{"formula": "amorphous InGaZnO4 of low density (4.75 g/cm³)", "case": "In atom (with a share of the trapped electrons; neighbours O at 2.04, 2.10 and 2.10 Å; nearest metal Zn at 2.79 Å; 1.73 Å from the defect) at an O vacancy (charge 0; the missing O was bonded to 2 In and 1 Ga; nearest metals In at 1.7 Å, Ga at 1.7 Å, In at 1.8 Å, Zn at 3.4 Å and In at 3.8 Å)", "xc": "r2SCAN meta-GGA", "remark": "such values missed their lab check, which had only other elements; a learned potential made the glass", "C_Q(¹¹⁵In) [MHz]": 229, "EFG asymmetry parameter η": 0.35}